Simulation summary

When an O atom (neighbours Ga at 1.88 Å (which has 5 O), Zn at 1.99 Å (4 O), In at 2.09 Å (5 O)) in amorphous In-Ga-Zn-O (In:Ga:Zn = 2:1:2) (defect-free, quenched sample 1, 1 eV broadening, energy scale calibrated to ZnO's measured peak) is calculated with r²SCAN with a full core hole (remark: not checked against measurements; a learned potential made the glass), the peak cross-section of the O K-edge absorption (1st of 3 peaks) is 0.89 Mb, the peak cross-section of the O K-edge absorption (2nd of 3 peaks) is 0.96 Mb and the peak cross-section of the O K-edge absorption (3rd of 3 peaks) is 0.56 Mb.

When a single Ru adatom on one pseudomorphic layer of Ti grown on Ta(110) is calculated with DFT-PBEsol (remark: not checked against measurements; the program warned about an electronic state; the added element's arrangement is assumed), the hopping diffusion barrier in the easiest direction is 0.331 eV.

We ran r²SCAN ΔSCF on r²SCAN+rVV10 geometries on a Mo atom (in Cl3MoO; bonded to O and 3 Cl, and to Ni and Al of the surface) of reacted MoOCl4 (split into Cl3MoO (on Al and Ni) and Cl (on Al and Ni)) on clean NiAl(110) slab (coverage 1.08 per nm²) (remark: its lab check passed, but had no case like this; its calibration, in a metal, may not carry over; other products may be lower; less sure for a transition metal in a compound) and found that its core-level Mo 3d5/2 binding energy (from the Fermi level, calibrated to one measured line) is 228.97 eV.

When GaAs [F-43m, #216] (in compression along [100], other stresses relaxed) is calculated with DFT-r2SCAN (remark: not checked against measurements), the ideal compressive strength (first peak of the true stress) is 9.64 GPa, the engineering compressive strain at the peak stress is 20 % and the ratio of the ideal strength to the Young's modulus is 0.112.

When gaseous GeCl2(SMe2) is calculated with PBE0-D3(BJ), the shortest Ge-Cl distance (centre to ligand) is 2.237 Å, the longest Ge-Cl distance (centre to ligand) is 2.251 Å, the Ge-S distance (centre to ligand) is 2.576 Å, the intrinsic atomic orbital charge on the central Ge is 0.45 e and the Bader charge on the central Ge is 1.06 e.

We ran transition-state theory on ωB97M-V//r²SCAN+rVV10 on the reaction O-H* + Hf(NEtMe)4 → O-Hf(NEtMe)3* + HNEtMe (with further changes of bonds; Hf(NEtMe)4 = tetrakis(ethylmethylamido)hafnium) on amorphous SiO2 with 4.1 OH per 100 Å² of surface (1.45 nm² cell, gas at 10 Pa) (remark: r2SCAN+rVV10 missed its lab check on sticking probabilities; an upper limit; no saddle was found; one patch of a glass that a learned potential made; the slab has a lower form) and found that its log10 of the reaction probability per collision (250 °C) is 0.0.

When the (110) surface of fluorite CoSi2 with one N adatom per cell (120 Å² surface cell) is calculated with r²SCAN + Boltzmann transport (remark: this method missed its lab check on pure metals; the bare face reconstructs in this cell), the diffuseness 1 - p of electron scattering (share of drift momentum lost, 0 if specular) is 0.700, the added resistivity times thickness per surface of a thick film (averaged over current directions) is 12.14 μΩ cm nm, the added resistivity times thickness per surface of a thick film (current along [1-10]) is 12.97 μΩ cm nm, the added resistivity times thickness per surface of a thick film (current along [001]) is 11.31 μΩ cm nm, the diffuse-scattering cross-section per defect is 48.0 Å² and the rise in resistivity times thickness over the clean surface's, scaled to one defect per nm² is 8.32 μΩ cm nm.

When Si on Ga's site next to interstitial O in InGaZnO4 [P2/m] (Ga and Zn ordered in rows, charge 0, spin 1/2, about C1 symmetry, nucleus: Ga with 5 O at 1.83 to 2.16 Å, 3.46 Å from the atom with the most spin) is calculated with PBEsol on HSE06 geometries (remark: this charge is never the stable one; the isotropic part lacks core polarization), the isotropic ⁶⁹Ga hyperfine coupling a is -39.0 MHz and the axial ⁶⁹Ga hyperfine coupling b (A∥ = a + 2b) is 3.03 MHz.